According to DFT (PBEsol), GdCuSTe (#166) (uniaxial strain ∥ [0001]: +1%) (remark: doubtful) has an electron effective mass m* of 7.41 m_0. At the rev-vdW-DF2 level, GeP2O6F2 (#147) shows an electron effective mass m* of 0.77 m_0. At the DFT (PBEsol) level, K2GeClBr5 (I4mm) shows an electron effective mass m* of 0.29 m_0. According to GFN1-xTB (tight binding), 15R-SiC (uniaxial strain ∥ [1-100]: +1.6%) has an electron effective mass m* of 0.56 m_0. Measurements on unstrained SiC (15R, R3m) find an electron mass of 1 m_e. According to DFT-LDA, ordered Zr0.75Ti0.25Se2 (#215) (remark: doubtful: the gap is so narrow that the bands may be inverted) has an electron effective mass m* of 0.37 m_0. At the mBJ level, orthorhombic ZnGeN2 (+2% [001] uniaxial strain, lateral dimensions fixed) shows an electron effective mass m* of 0.24 m_0. According to PBEsol+U, ScNaV2O7 (#5) (remark: doubtful) has an electron effective mass m* of 1.77 m_0. According to HSE06+D3, La2Te2S (#166) ((0001)-plane biaxial strain: -1.5%) has an electron effective mass m* of 0.48 m_0. According to r2SCAN+D3(BJ)-ATM+SOC, C4H12Br6O4Ta2 (#2) (pressure: 0.5 GPa) (remark: doubtful) has an electron effective mass m* of 8.21 m_0. According to r2SCAN+D3(BJ), Sc2CF2 (#166) has an electron effective mass m* of 0.68 m_0. According to PBEsol+D3(BJ), BaSr2AlO4F (#140) has an electron effective mass m* of 0.37 m_0. At the DFT (PBEsol) level, Mg2Cu4SiGeS6Se2 (Cm) (at 15 GPa) shows an electron effective mass m* of 0.40 m_0.